DFT results

Within DFT-r2SCAN, the hafnium manganese silicide Hf$_6$MnSi$_2$ (No. 189) is found to have a total magnetic moment per atom of 0.28 Bohr magnetons per atom.
Within r²SCAN+rVV10, the Rb-K-Eu-Bi compound RbKEu$_2$Bi$_2$ (No. 99) is found to have a total magnetic moment per atom of 2.33 Bohr magnetons per atom.
Within DFT-r2SCAN, PuCaLi₂S₄ (I-4m2, No. 119) is found to have a total magnetic moment per atom of 0.00 Bohr magnetons per atom.
2H-NbSe2 (P63/mmc) was studied in r²SCAN+rVV10, where its total magnetic moment per atom equals 0.29 Bohr magnetons per atom.
the magnesium iron chromium oxide MgFeCrO$_4$ (No. 91) was studied in r²SCAN+U, where its total magnetic moment per atom equals 0.29 Bohr magnetons per atom.
Within r²SCAN+U, LiNiS$_2$O$_8$ (No. 1) is found to have a total magnetic moment per atom of 0.03 Bohr magnetons per atom.
Within DFT-r2SCAN, the ytterbium iron aluminum silicide Yb$_5$Fe$_4$Al$_{17}$Si$_6$ (No. 123) is found to have a total magnetic moment per atom of 0.00 Bohr magnetons per atom.
Within DFT-r2SCAN, the Ti-V-Au compound Ti$_4$VAu$_3$ (No. 123) is found to have a total magnetic moment per atom of 0.12 Bohr magnetons per atom.